DFT results

compound	symmetry	system	method	largest spin moment on one atom [μB]
cubic TiCl2	Fm-3m, #225	-	r2SCAN+rVV10	1.715
cubic NiLuSb	F-43m, #216	cell parameters taken from TiNiSb	LDA	0.000
cubic TiF2	Fm-3m, #225	-	GGA-PBE	1.699
TiBr2	Fm-3m	-	GGA-PBE	1.440
cubic VKF3	Pm-3m, #221	cell parameters taken from KMgF3	PBE+U	2.594